| crystal | symmetry | theory | result |
|---|---|---|---|
| Tl2VSe2F | P21/m | r2SCAN | distance to the convex hull 110 meV per atom; crystal binding energy relative to isolated atoms 3.60 eV atom⁻¹; density ρ 7.65 g cm⁻³; heat of formation with spin-orbit effects included -1.083 eV atom⁻¹ |
| Hf₄InSc | Cmmm, orthorhombic | r2SCAN | free-carrier plasma frequency 2.76 eV; Fermi-surface rms average of vF 2.84 ×10⁵ m/s; ρ·λ 19.7 ×10⁻¹⁶ Ω m²; lowest Drude plasma frequency 2.28 eV; plasma frequency along the direction where it is highest 3.27 eV; figure of merit ρλ along the optimal transport axis 14.3 ×10⁻¹⁶ Ω m² |